Computed values

According to PBEsol ΔSCF on HSE06 geometries, a Si atom (bonded to 1 H at 1.42 Å and 3 O at 1.61 to 1.66 Å; bonded to the added H; 1.1 Å into the amorphous SiO2 from the interface) at an O vacancy with added 2 H (charge 0; 0.3 Å into the amorphous SiO2 from the interface) in a stack of orthorhombic Hf0.5Zr0.5O2(100) on amorphous SiO2 (remark: atoms' shifts narrowly missed their lab check; one small model of the interface; the alloy is an ordered stand-in; atoms move off their sites; the frozen core made Si's shifts 12% too large in test molecules) has a Si 2p core-level shift with respect to the mean binding energy in the interior of a-SiO₂ without the defect of -0.60 eV, an initial-state contribution to the Si 2p core-level shift relative to the mean line position inside defect-free amorphous SiO₂ of -0.07 eV and a final-state relaxation component of the silicon 2p photoemission shift from the average line inside the amorphous SiO₂ before the defect is introduced of -0.53 eV.
At the PBEsol ΔSCF on HSE06 geometries level, a Si atom (bonded to 1 H at 1.72 Å and 4 Si at 2.33 to 2.53 Å; bonded to the added H; 7.4 Å into the Si from the Si/SiO2 interface at the channel's upper face) at interstitial H (charge -1; 7.4 Å into the Si from the Si/SiO2 interface at the channel's lower face) in a stack of ZrO₂ on SiO₂/Si(001) (remark: atoms' shifts narrowly missed their lab check; one small model of the interface; the frozen core made Si's shifts 12% too large in test molecules) shows a Si 2p binding energy shift with respect to the same atom without the defect of -0.38 eV, an initial-state part of the defect-induced Si 2p BE shift (same atom, with vs. without the defect) of -0.40 eV and a ΔEB^final(Si 2p), screening term only, vs. the same atom without the defect of 0.02 eV.
According to HSE06 ΔSCF on r2SCAN geometries, a Be-on-Si substitution in 4H-SiC (4H polytype, charge -2, on the Si site with 4 C at 1.89 to 1.90 Å, atom: Si with 4 C at 1.83 to 1.91 Å, 3.0 Å from the defect) (remark: such values missed their lab check; the frozen core may make Si's shifts 10 to 20% too large) has a Si 2p core-level shift relative to the same site in the perfect crystal of -0.98 eV and a Si 2p core-level binding energy shift relative to the average over Si sites in the perfect crystal of -0.96 eV.
According to r2SCAN ΔSCF, substitutional Ga neighboring substitutional B in diamond cubic Si (charge 0, atom: Si with 3 Si at 2.34 to 2.37 Å and 1 Ga at 2.41 Å, 2.4 Å from the defect) (remark: such values missed their lab check; the ground state's spin is unsure; HSE06 may give another structure; one k-point can split like atoms by about 0.3 eV; the frozen core may make Si's shifts 10 to 20% too large; less sure, as charge may have moved towards the hole) has a Si 2p core-electron binding energy shift (ΔCEBE) relative to the pristine lattice of -0.54 eV and a screening contribution to the Si 2p binding-energy shift with respect to the pristine crystal of -0.07 eV.
According to r2SCAN ΔSCF on HSE06 geometries, a Si atom (bonded to 4 O at 1.60 to 1.65 Å; 3.1 Å from the defect's centre; 1.7 Å into the amorphous SiO2 from the interface) at interstitial H (charge -1; 1.1 Å into the orthorhombic HfO2 from the interface) in a stack of orthorhombic HfO2(100) on amorphous SiO2 (remark: atoms' shifts narrowly missed their lab check; one small model of the interface; the frozen core made Si's shifts 12% too large in test molecules) has a Si 2p binding energy shift with respect to the same atom without the defect of -0.33 eV.
According to r2SCAN ΔSCF on HSE06 geometries, a Si atom (bonded to 3 O at 1.60 to 1.62 Å and 1 Br at 2.20 Å; bonded to the added Br; 3.2 Å into the amorphous SiO2 from the interface) at a Si dangling bond (backed by three O) with added Br (charge 0; 2.9 Å into the amorphous SiO2 from the interface) in a stack of SiO₂ film on the Si(001) substrate (remark: atoms' shifts narrowly missed their lab check; one small model of the interface; the frozen core made Si's shifts 12% too large in test molecules) has a Si 2p binding energy shift with respect to the same atom without the defect of 0.75 eV.
At the r2SCAN ΔSCF on HSE06 geometries level, a Si atom (bonded to 2 Ge at 2.39 Å and 1 Si at 2.48 Å; 2.0 Å from the defect's centre; 4.9 Å into the Si0.5Ge0.5 from the interface) at a Si vacancy (charge 0; 3.5 Å into the Si0.5Ge0.5 from the interface) in a stack of pseudomorphic Si₀.₅Ge₀.₅/Si(001) (remark: atoms' shifts narrowly missed their lab check; one small model of the interface; the frozen core made Si's shifts 12% too large in test molecules) shows a Si 2p binding energy shift with respect to the same atom without the defect of 0.01 eV.